{"formula": "Mg3Ir4Al7", "sg": "C2/m", "xc": "r2SCAN", "imaginary dielectric function ε_2 (interband only) at 0.5 eV": 71, "imaginary dielectric function ε_2 (interband only) at 0.75 eV": 50, "imaginary dielectric function ε_2 (interband only) at 1 eV": 29, "imaginary dielectric function ε_2 (interband only) at 1.25 eV": 18, "imaginary dielectric function ε_2 (interband only) at 1.5 eV": 17, "imaginary dielectric function ε_2 (interband only) at 2 eV": 10}
{"formula": "Ca3AgGa3Ge2", "sg": "P-62m", "xc": "r2SCAN", "plasma energy ħω_p [eV]": 3.38, "√⟨v_F²⟩ [×10⁵ m/s]": 7.04, "ρλ [×10⁻¹⁶ Ω m²]": 31.4, "lowest free-carrier plasma energy [eV]": 3.19, "ω_p,max [eV]": 3.73, "electrical resistivity times electron mean free path (ρ·λ) for transport along the best axis [×10⁻¹⁶ Ω m²]": 24.2}
{"formula": "CdS2O3·2H2O", "sg": "P2_1/c", "xc": "r2SCAN+rVV10 shifted to the HSE06 gap", "direct-transition absorption onset at α = 1 × 10⁴ cm⁻¹ [eV]": 4.99, "calculated excess of the optical onset over the energy gap [eV]": 0.17, "direct-transition absorption onset at α = 10 × 10⁴ cm⁻¹ [eV]": 5.55, "direct absorption coefficient at 589 nm [per μm]": 0.00, "limiting efficiency of a 0.5-micrometre-thick solar cell based on the direct absorption spectrum [%]": 0.0}
{"formula": "YRh3Si2", "sg": "Imma", "xc": "r2SCAN", "plasma energy ħω_p [eV]": 2.67, "√⟨v_F²⟩ [×10⁵ m/s]": 5.28, "ρλ [×10⁻¹⁶ Ω m²]": 39.0, "lowest free-carrier plasma energy [eV]": 1.86, "ω_p,max [eV]": 3.76, "electrical resistivity times electron mean free path (ρ·λ) for transport along the best axis [×10⁻¹⁶ Ω m²]": 22.7}